Simulation summary

compound	space group	theory	result
NaMnBr3	R-3	r2SCAN+U+rVV10 shifted to the HSE06 gap	photon energy hν at the 1 per micron onset of direct absorption 5.03 eV; theoretical absorption onset relative to the band gap 0.29 eV; photon energy hν at the 10 per micron onset of direct absorption 5.56 eV; direct-transition absorption coefficient α(589 nm) 0.00 per μm; ideal solar cell efficiency for a 0.5 μm thick absorber with direct absorption only 0.0 %
La8FeIn2	C2/m	r²SCAN	⟨q_Bader⟩(La) 0.66 e; ⟨q_Bader⟩(Fe) -1.66 e; ⟨q_Bader⟩(In) -1.79 e
Y8Co5	P2_1/c	r²SCAN	(ρλ)_max (worst transport axis) 122 ×10⁻¹⁶ Ω m²
orthorhombic perovskite NaMnF3	-	r2SCAN+U	mean Na Bader volume 8.3 Å³; mean Mn Bader volume 9.9 Å³; mean F Bader volume 15.0 Å³
Ba2P3	P21/c	r2SCAN+rVV10	average electron effective mass 1.70 m0
La3P2S	P-3m1	r2SCAN+rVV10	electric field gradient (EFG) V_zz at phosphorus nuclei 0.49 ×10²¹ V/m²; P quadrupolar asymmetry parameter η_Q 0.00; electric field gradient (EFG) V_zz at sulfur nuclei -0.90 ×10²¹ V/m²; S quadrupolar asymmetry parameter η_Q 0.00; abs(C_Q) for S 1.52 MHz; highest nuclear quadrupole resonance frequency of sulfur 0.758 MHz
AuSb2	Cmcm	r2SCAN+rVV10	Im ε_inter at ħω = 3 eV 6.4; Im ε_inter at ħω = 5 eV 3.5
C6H14Cl4N4	Pnnm	r2SCAN+rVV10	average electron effective mass 13.00 m0
GdCmS3	Pnma	r²SCAN	theoretical VBM–CBM gap 1.11 eV
Sc2TaCo9	R-3m	r²SCAN	⟨q_Bader⟩(Sc) 1.50 e; ⟨q_Bader⟩(Ta) 1.18 e; ⟨q_Bader⟩(Co) -0.46 e
Ca2MgPt2Sn3	Cm	r²SCAN	electric field gradient (EFG) V_zz at magnesium nuclei 1.69 ×10²¹ V/m²; Mg quadrupolar asymmetry parameter η_Q 0.28; abs(C_Q) for Mg 8.13 MHz; highest nuclear quadrupole resonance frequency of magnesium 2.40 MHz
Rb2LaNb2O7	Cmcm	r²SCAN	plasma energy 2.37 eV; rms band velocity at the Fermi level 5.66 ×10⁵ m/s; λ × ρ_0 49.3 ×10⁻¹⁶ Ω m²; minimum plasma energy ħω_p 0.05 eV; largest principal plasma frequency 2.94 eV; best-axis ρλ 32.1 ×10⁻¹⁶ Ω m²
Mg4Pd2In	P6_3/mmc	r²SCAN	mean Mg Bader volume 6.7 Å³; mean Pd Bader volume 32.7 Å³; mean In Bader volume 40.0 Å³
Li2Cd2O3	C2/m	r²SCAN	first-neighbor distance r(Li–O) 1.90 Å; first-neighbor distance r(Cd–O) 2.25 Å
AgCoAsO4	I-4	r2SCAN+U	electric field gradient (EFG) V_zz at arsenic nuclei 0.113 ×10²¹ V/m²; As quadrupolar asymmetry parameter η_Q 0.00; abs(C_Q) for As 0.850 MHz; highest nuclear quadrupole resonance frequency of arsenic 0.425 MHz; electric field gradient (EFG) V_zz at oxygen nuclei 11.9 ×10²¹ V/m²; O quadrupolar asymmetry parameter η_Q 0.49
Tl3InBr4	I4/mmm	r2SCAN+rVV10	mean Tl Bader volume 32.8 Å³; mean In Bader volume 31.9 Å³; mean Br Bader volume 39.0 Å³
TiNiB3	Cmcm	r²SCAN	shear elastic modulus 186 GPa; E 450 GPa; Poisson's ratio ν 0.21; ρ_calc 5.55 g/cm3; bulk modulus 258 GPa; universal anisotropy index A^U 0.17
ordered ZrSe1.5S0.5	Pmn2_1	r2SCAN+rVV10	electric field gradient (EFG) V_zz at sulfur nuclei 0.094 ×10²¹ V/m²; S quadrupolar asymmetry parameter η_Q 0.15; abs(C_Q) for S 0.158 MHz; highest nuclear quadrupole resonance frequency of sulfur 0.080 MHz
Li3Mn2TaS6	C2/m	r²SCAN	⟨q_Bader⟩(Li) 0.90 e; ⟨q_Bader⟩(Mn) 1.29 e; ⟨q_Bader⟩(Ta) 2.28 e; ⟨q_Bader⟩(S) -1.26 e
TlPbCeCl6	P-31c	r2SCAN+U	magnetic moment 0.11 μB per atom
La3Zn2In4	C2/m	r²SCAN	first-neighbor distance r(Zn–In) 2.70 Å; first-neighbor distance r(La–Zn) 3.27 Å; first-neighbor distance r(La–In) 3.37 Å
La2Pd5Au5	Pmmm	r²SCAN	plasma energy 4.07 eV; rms band velocity at the Fermi level 6.65 ×10⁵ m/s; λ × ρ_0 21.0 ×10⁻¹⁶ Ω m²; minimum plasma energy ħω_p 3.89 eV; largest principal plasma frequency 4.23 eV; best-axis ρλ 19.6 ×10⁻¹⁶ Ω m²
Li3ScRh2O6	C2/m	r2SCAN shifted to the HSE06 gap	static refractive index n(0) 2.24; high-frequency dielectric constant ε_∞ 5.00; real part of the complex refractive index at 589 nm 2.32; zero-frequency electronic birefringence Δn(0) 0.234; birefringence at 589 nm 0.267; V_d 20
Y2ScVO6	R3	r2SCAN+U	maximum local spin magnetic moment μ_spin within a sphere 1.53 μB
Rb8AuI4Br3	R-3m	r2SCAN+rVV10	first-neighbor distance r(Rb–Br) 3.45 Å; first-neighbor distance r(Rb–Au) 3.47 Å; first-neighbor distance r(Rb–I) 3.61 Å
BaIn2TiF8	P2/m	r2SCAN+U shifted to the HSE06 gap	static refractive index n(0) 1.82; high-frequency dielectric constant ε_∞ 3.30; real part of the complex refractive index at 589 nm 1.92; zero-frequency electronic birefringence Δn(0) 0.111; birefringence at 589 nm 0.179; photon energy hν at the 1 per micron onset of direct absorption 2.65 eV
TlPu3Br8	R-3m	r2SCAN+U	saturation magnetisation μ_0M_s 0.38 T; spin polarization of the density of states at the Fermi level 100 %
CaMgZn	Pbcm	r²SCAN	mean Ca Bader volume 16.7 Å³; mean Mg Bader volume 13.6 Å³; mean Zn Bader volume 43.5 Å³
Ta2Se2S	P2_1/m	r²SCAN	Im ε_inter at ħω = 3 eV 9.4; Im ε_inter at ħω = 5 eV 9.5
C16H19ClFN	P-1	r2SCAN+rVV10	⟨q_Bader⟩(C) 0.05 e; ⟨q_Bader⟩(H) 0.09 e; ⟨q_Bader⟩(N) -1.06 e; ⟨q_Bader⟩(Cl) -0.77 e; ⟨q_Bader⟩(F) -0.68 e
KMgNpCl6	P-31c	r2SCAN+U	magnetic moment 0.44 μB per atom
Hf2Cr3Mn	C2/m	r²SCAN	N_5d(E_F) of Hf in states/(eV·Hf atom) 0.59; N_3d(E_F) of Cr in states/(eV·Cr atom) 0.57; N_3d(E_F) of Mn in states/(eV·Mn atom) 0.65